DFT results

Crystal & Symmetry & Method & Result \\
\hline
NaSn$_{2}$ & P6/mmm, hexagonal & DFT (r2SCAN) & mass per unit volume 5.52 g/cm³; energy above the convex hull of competing phases 45 meV atom⁻¹; cohesive energy 2.69 eV/atom; Fermi-level density of states 0.33 per eV per atom \\
Na$_{2}$ScH$_{4}$ & R-3m, rhombohedral & r²SCAN+rVV10 & mass per unit volume 1.55 g/cm³; energy above the convex hull of competing phases 145 meV atom⁻¹; cohesive energy 2.62 eV/atom; Fermi-level density of states 0.26 per eV per atom \\
ScNb2B2 & P4/mbm & DFT (r2SCAN) & mass per unit volume 6.41 g/cm³; energy above the convex hull of competing phases 198 meV atom⁻¹; cohesive energy 6.34 eV/atom; Fermi-level density of states 0.76 per eV per atom \\
SiI & P6$_{3}$/mmc, hexagonal & vdW-DF3-opt2 & mass per unit volume 3.97 g/cm³; energy above the convex hull of competing phases 101 meV atom⁻¹ \\